[r²SCAN+rVV10] NaMn2AsTe (space group P21/m): volume = 24 A^3/atom
[r²SCAN+rVV10] BaSiO3 (space group P212121): net magnetic moment μ = 0.0 μB/atom
[r2SCAN] trigonal TiCrBe4 (space group No. 164): mass per unit volume = 3.64 g cm⁻³, decomposition energy (negative if stable) = 42 meV per atom, E_coh = 4.11 eV/atom, Fermi-level density of states = 0.35 per eV per atom
[r2SCAN] orthorhombic ScV2B2C (space group No. 65): ΔHf = -0.7 eV/atom
[PBE] tetragonal Rh7Te (space group No. 129): net magnetic moment μ = 0.0 μB/atom
[HSEsol] triclinic LiNbI2Br4 (space group No. 1): ΔHf = -1.0 eV/atom
[r2SCAN] Nb3AuH2 (space group Ama2): ΔHf = -0.2 eV/atom
[r2SCAN] cubic K2OsTaO6 (space group No. 225): mass per unit volume = 7.40 g cm⁻³, E_coh = 5.68 eV/atom
[r2SCAN] orthorhombic W2CoNiSi2 (space group No. 40), without spin polarization: ΔHf = -0.4 eV/atom
[HSE06] orthorhombic LiAuCl2 (space group No. 23): calculated Eg^dir = 3.67 eV, mass per unit volume = 4.47 g cm⁻³, decomposition energy (negative if stable) = 33 meV per atom
[PBEsol, quasi-harmonic to first order] tetragonal PtCu3Zn4 (space group No. 139): PBEsol coefficient of linear thermal expansion (CLTE) at 300 K, averaged over the three axes = 16.2 10⁻⁶/K, GGA-PBEsol mean Grüneisen coefficient at 300 K = 2.27, PBEsol linear CTE along a at 300 K = 44.6 10⁻⁶/K, b-axis coefficient of thermal expansion αb at 300 K calculated with PBEsol = 44.6 10⁻⁶/K, CTE ∥ c at 300 K (PBEsol) = -40.5 10⁻⁶/K
[r²SCANh] cubic Sc3AlO6 (space group No. 206): calculated band-gap energy = 4.6 eV
[HSE06] Tl2TiBr6 (space group P4/mnc): calculated Eg^dir = 2.48 eV
[PBE] tetragonal AgRuF8 (space group No. 129): ΔHf = -1.5 eV/atom
[r²SCAN+rVV10] tetragonal Pb2VO3F2 (space group No. 107): mass per unit volume = 7.73 g cm⁻³, decomposition energy (negative if stable) = 98 meV per atom, E_coh = 4.93 eV/atom
[HSEsol] rhombohedral TlBaI3 (space group No. 148): calculated Eg^dir = 4.14 eV, mass per unit volume = 4.80 g cm⁻³, decomposition energy (negative if stable) = 50 meV per atom
[r²SCANh] orthorhombic Rb2AgTaS4 (space group No. 70): net magnetic moment μ = 0.0 μB/atom
[r2SCAN] tetragonal MgMnFeAs2 (space group No. 115): ΔHf = -0.4 eV/atom
[r²SCAN+rVV10] KNiBr3 (space group Pnma): ΔHf = -1.2 eV/atom
[PBE] tetragonal Eu3S2F4 (space group No. 139): largest site-resolved magnetic moment = 6.38 μ_B, magnetization = 1.41 T, Fermi-level spin polarization magnitude = 100 %, energy of the lowest non-ferromagnetic order relative to the ferromagnetic state = 6 meV per magnetic atom
[an optimally tuned hybrid (PBE-based)] monoclinic BaPb3F8 (space group No. 6): tuned short-range Fock exchange fraction α = 36.9 %, Wannier spread Ω of the orbital used for tuning = 1.35 Å²
[r2SCAN] orthorhombic Y2CoCH2 (space group No. 71): ΔHf = -0.6 eV/atom
[HSE06] Ba2NH (space group R-3m): calculated Eg^dir = 2.22 eV
[PBE] cubic Y2CoAu (space group No. 225): net magnetic moment μ = 0.0 μB/atom
[r2SCAN] LiAgFeF6 (space group Pc): ΔHf = -2.3 eV/atom
[PBE] Li3BSe3 (space group P63/m): volume = 25 A^3/atom
[HSE06 under pressure (with r²SCAN+rVV10's cells and pressures)] cubic Rb2Ba2Te3 (space group No. 199): volume deformation potential aV of the smallest direct HSE06 gap = 0.46 eV
[PBE] orthorhombic TbCuZn (space group No. 62): bulk modulus = 74 GPa
[r²SCAN+rVV10] orthorhombic Mn2O3(OH) (space group No. 31): ΔHf = -1.9 eV/atom
[PBE] hexagonal Al(HF2)3 (space group No. 182): ΔHf = -2.3 eV/atom
[r2SCAN] trigonal Li3La3Zn2Ge4 (space group No. 164): mass per unit volume = 5.52 g cm⁻³, decomposition energy (negative if stable) = 44 meV per atom, E_coh = 3.59 eV/atom, Fermi-level density of states = 0.60 per eV per atom
[r2SCAN] MnMoN2 (space group R3m): volume = 10 A^3/atom